{"compound": "θ-CuAl₂ (112)[11̄0] STGB containing S substituted for Al", "system": "1.21 solutes per nm² of boundary", "method": "r²SCAN", "remark": "not checked against measurements; may include another fault beside the boundary; a lower structure may exist", "segregation energy from the same sort of site in bulk CuAl2 (negative if bound) (most stable site) [eV]": -0.43}